DFT results

* diamond cubic Si, Co_Si, charge +1, no free-carrier scattering: PBEsol (partly with r2SCAN force constants) + T-matrix and Boltzmann transport (remark: the same calculation in r2SCAN missed its lab check on dopants that give free carriers; from a small supercell, whose images affect the defect strongly; sensitive to a small gap between the defect's levels) threshold defect concentration (lowering the lattice thermal conductivity at 300 K by 10%) 7.5e+18 cm⁻³, threshold defect concentration (lowering the lattice thermal conductivity at 300 K by 50%) 1.5e+20 cm⁻³